{"compound": "orthorhombic TaNbBeB", "space_group": "Amm2, No. 38", "method": "DFT (r2SCAN)", "avg. Im ε_inter for λ from 800 to 2500 nm": 21}
{"compound": "monoclinic Sc2Hf2Zr3", "space_group": "C2/m, No. 12", "method": "DFT (r2SCAN)", "avg. Im ε_inter for λ from 800 to 2500 nm": 38}
{"compound": "orthorhombic TbPtSi", "space_group": "Pnma, No. 62", "method": "DFT (r2SCAN)", "avg. Im ε_inter for λ from 800 to 2500 nm": 22}
{"compound": "trigonal Sc2Cu6Zn", "space_group": "P-3m1, No. 164", "method": "DFT (r2SCAN)", "avg. Im ε_inter for λ from 800 to 2500 nm": 48}